Calculated properties

Crystal, System, Functional, Remark, XPS chemical shift of Ga 2p3/2 from the substrate component [eV]
(0001) face of GaN with three quarters of its outermost gallium atoms bound to OH and the remainder to H₂O, "surface Ga atom (bonded to 3 N, and to 2 F of the adsorbate; 1.8 Å below the adsorbate-free surface's top heavy atom) beside reacted MoF6 (turned into F6MoO (with O from the slab, on Ga)), coverage 0.95 per nm²", HSE06 ΔSCF on r2SCAN+rVV10 geometries, "its lab check passed, but had no case like this; the slab has an unscreened polarization field; the surface is metastable, as it has a lower form; the slab's own field lowers the top's lines by roughly 0.2 eV against the substrate's; other products may be lower", 0.51
bare β-Ga2O3(010), "surface Ga atom (bonded to 4 O; 0.7 Å below the adsorbate-free surface's top heavy atom) beside intact adsorbed MoF6, coverage 0.73 per nm²", HSE06 ΔSCF on r2SCAN+rVV10 geometries, "its lab check passed, but had no case like this; the surface is metastable, as it has a lower form; partly dissociated, with a bond stretched by over 18%; at best metastable, as a reacted form is lower; a bond of the surface opens", 0.50